{"compound": "VCl4", "space_group": "P-1", "method": "r²SCAN+U+rVV10", "V–Cl nearest-neighbor distance [Å]": 2.14}
{"compound": "NaEu(C2O4)(SO3)·3H2O", "space_group": "P-1", "method": "r²SCAN+rVV10", "H–O nearest-neighbor distance [Å]": 0.97, "C–O nearest-neighbor distance [Å]": 1.25, "S–O nearest-neighbor distance [Å]": 1.52, "Na–O nearest-neighbor distance [Å]": 2.31, "Eu–O nearest-neighbor distance [Å]": 2.36}